Within r2SCAN, a Ga atom (bonded to 4 O; 3.77 Å from the defect) at interstitial H (charge +1; as a hydroxyl; nearest metals Ga at 2.5 Å, Zn at 2.5 Å, Zn at 2.7 Å, Ga at 2.7 Å and Ga at 2.8 Å) in non-crystalline InGaZnO4 (remark: not checked against measurements; a learned potential made the glass; includes a lasting rearrangement of the glass; without the cell's charged background, about 0.2 eV higher per unit of positive charge; with the core hole its sign may differ) is found to have a ΔEB(Ga 1s, initial state) with respect to the pristine-film Ga average of 0.09 eV and an initial-state Ga 1s core-level shift (CLS) from the same atom's binding energy in the pristine structure of 0.10 eV.
Within r2SCAN, a Ga atom (bonded to 5 O; to 4 O without the defect; 2.24 Å from the defect) at an O vacancy holding one H (charge +1; as H on metal; the missing O was bonded to 3 Ga; nearest metals Ga at 1.7 Å, Ga at 2.0 Å, Ga at 2.2 Å, Ga at 3.5 Å and Ga at 3.5 Å) in amorphous phase of In-Ga-Zn-O with 1:3:2 cation stoichiometry (remark: not checked against measurements; a learned potential made the glass; without the cell's charged background, about 0.2 eV higher per unit of positive charge; with the core hole its sign may differ) is found to have a ΔEB(Ga 1s, initial state) with respect to the pristine-film Ga average of 0.86 eV and an initial-state Ga 1s core-level shift (CLS) from the same atom's binding energy in the pristine structure of 0.45 eV.